Calculated properties

- Σ5 (310) symmetric tilt grain boundary about the [001] axis in L12 Al3Sc, with S substituting for Al, 0.95 solute atoms per nm²: RPBE (remark: not checked against measurements) ΔE_seg, most stable site, referenced to the like site in bulk Al3Sc (negative for binding) -1.70 eV